Compound; Symmetry; Functional; Average distance from Hg to its 12 nearest neighbors [Å]
V2Zn3HgGa2; Fmmm, #69; DFT-r2SCAN; 2.753